DFT results

With r2SCAN+rVV10, we obtain for amorphous Al61Si26Ta13 oxide (remark: a learned potential made the glass; this method failed its lab check; its conductivities tend to be low) a k_AF (T = 100 K) of 0.408 W/m·K, a k_AF (T = 150 K) of 0.623 W/m·K, a k_AF (T = 200 K) of 0.785 W/m·K, a k_AF (T = 250 K) of 0.906 W/m·K, a k_AF (T = 400 K) of 1.11 W/m·K and a k_AF (T = 500 K) of 1.18 W/m·K. With r2SCAN+rVV10, we obtain for amorphous Hf52Sc48 oxynitride with 50% N (remark: a learned potential made the glass; this method failed its lab check; its conductivities tend to be low) a k_AF (T = 100 K) of 0.406 W/m·K, a k_AF (T = 150 K) of 0.572 W/m·K, a k_AF (T = 200 K) of 0.698 W/m·K, a k_AF (T = 250 K) of 0.788 W/m·K, a k_AF (T = 400 K) of 0.933 W/m·K and a k_AF (T = 500 K) of 0.978 W/m·K.